Mo1 O5 Sr2 [C2, No. 5], P = 6 GPa by hybrid DFT (HSE06) -> lowest zone-center optical phonon frequency (negative if imaginary) 128.9 cm⁻¹